First-principles data

When the neutral point defect S_i in KH3Cu2S2O10 (C2/m) (36-atom supercell, referenced to the pure elements) is calculated with MACE-MPA-0+D3(BJ) (machine-learned potential), the E_form is 2.62 eV.
We ran mBEEF on the neutral point defect S_Th in Cs2BaThS4 (P2/m) (32-atom supercell, referenced to the pure elements) (remark: doubtful: it includes the strain energy of another functional's geometry) and found that its E_form is 8.93 eV.
We ran DFT (r2SCAN) on the neutral point defect Ga_Mn in Cr3MnGa2 (P4mm) (24-atom supercell, referenced to the pure elements) (remark: doubtful: the cells may be in different spin or electronic states, so their differences needn't come from the stated change) and found that its E_form is -1.46 eV.
When the neutral point defect V_N (site 5 of 5) in Ga3Al3N5P (Pm) (24-atom supercell, referenced to the pure elements) is calculated with PET-OMat-S (machine-learned potential), the E_form is 3.55 eV.
We ran DFT-PBEsol on the neutral point defect V_Li in Cs2LiBi (Cmcm) (32-atom supercell, referenced to the pure elements) and found that its E_form is 1.38 eV.
We ran HSE06+D3(BJ) on the neutral point defect Br_i in PbBrI (R-3m) (24-atom supercell, referenced to the pure elements) (remark: doubtful: it includes the strain energy of another functional's geometry) and found that its E_form is 0.80 eV.
When a neutral Cs-on-K antisite in Cs2K2CdP2 (R-3m) (49-atom cell, from the pure elements) is calculated with DFT-PBEsol, the E_form is 0.01 eV.
When the neutral point defect Pt_Rh in Mg3RhPt2In3 (P31m) (54-atom supercell, referenced to the pure elements) is calculated with DFT (r2SCAN) (remark: doubtful: it includes the strain energy of another functional's geometry), the E_form is -0.35 eV.
When a neutral P-on-Ga antisite in GaAl3PAs3 (P3m1) (32-atom cell, from the pure elements) is calculated with DFT (LDA) (remark: doubtful: it includes the strain energy of another functional's geometry), the E_form is 2.16 eV.
When the neutral point defect Si_Ga in PtGaSi (P4/nmm) (24-atom supercell, referenced to the pure elements) is calculated with MS0 (remark: doubtful: it includes the strain energy of another functional's geometry), the E_form is 0.51 eV.
We ran DFT (r2SCAN) on a neutral Se vacancy in Y8GeSe3S3 (R-3m) (30-atom cell, from the pure elements) and found that its E_form is 4.42 eV.
We ran DFT (r2SCAN) on a neutral Mn vacancy (8-fold site) in Ti2WMn3 (P4/mmm) (24-atom cell, from the pure elements) and found that its E_form is 2.06 eV.